Computed values

According to PBE, W<sub>2</sub>GeSi<sub>3</sub> [Cm] (-3.6% (001) biaxial strain) has a lattice constant a of 8.302 Å, a lattice constant b of 3.142 Å, a lattice constant c of 6.613 Å, a density of 10.84 g/cm³, a mean distance to the nearest neighbour of 2.568 Å and a shortest distance from Ge to its first shell of neighbours of 2.574 Å.
At the PBEsol level, RuCoSi2 [P21] shows a lattice constant a of 4.560 Å, a lattice constant b of 4.561 Å, a lattice constant c of 4.567 Å, a density of 7.559 g/cm³, a mean distance to the nearest neighbour of 2.322 Å and a β of the conventional cell of 90.23 °.